DFT results

ZrTiPd2Cu2In2 (space group P-4m2); DFT (LDA); density of states within about 0.2 eV of the Fermi level 0.476 states/eV per atom
CaNiAlSi2 (space group I-4m2), lattice parameters set to CaPdAlSi2 values; MACE-MPA-0 (machine-learned potential); lowest optical phonon at the zone centre (negative if imaginary) 66.42 cm⁻¹
BaScCuSe3 (space group Cmcm), lattice parameters set to BaScCuS3 values; AM05; calculated band gap 0.34 eV
Nb4As3P (space group C2); DFT (r2SCAN); bulk modulus 178 GPa